Calculations on Ti2TaMo3 [#65] ([100] axis strained uniaxially by -1%) with EAM (force field) yield an E_strain of 1.223 meV/atom and a uniaxial stress σ (positive in tension) of -2.373 GPa. With PET-OMat-S (machine-learned potential), we obtain for CrSnO2 [#194] (+0.75% biaxial strain parallel to (11-20)) an E_strain of 1.525 meV/atom and an average in-plane normal stress (+ tensile, − compressive) of 2.192 GPa. With PET-OMat-S (machine-learned potential), we obtain for Si4C3Ge [#121] ([110] axis strained uniaxially by +0.5%) an E_strain of 0.270 meV/atom and a uniaxial stress σ (positive in tension) of 1.413 GPa. Calculations on Ag2VPO6 [C2/m] (+2% biaxial strain in the (010) plane) with DFT-PBEsol yield an E_strain of 3.111 meV/atom and an average in-plane normal stress (+ tensile, − compressive) of 1.920 GPa. With DFT-r2SCAN, we obtain for CdHg4SeTe4 [#160] (+4.5% biaxial strain parallel to (11-20)) an E_strain of 27.55 meV/atom and an average in-plane normal stress (+ tensile, − compressive) of 2.806 GPa. With OFR2, we obtain for LiLuNiSn [#216] (-2% biaxial strain parallel to (001)) an E_strain of 8.337 meV/atom and an average in-plane normal stress (+ tensile, − compressive) of -4.066 GPa. Calculations on Ga4Al2P3As3 [#115] (uniaxial ε_[100] = +4.5%, ε⊥ = 0) with GFN1-xTB (tight binding) yield an E_strain of 14.67 meV/atom and a uniaxial stress σ (positive in tension) of 4.493 GPa. With DFT (LDA), we obtain for Cu2HgSnS4 [#121] ([100] axis strained uniaxially by -2.4%) an E_strain of 1.601 meV/atom and a uniaxial stress σ (positive in tension) of -0.980 GPa.